Computed values

We ran HSE06+D3 on Li2VTe2 (R-3m) and found that its atomic volume is 21 Å³ per atom.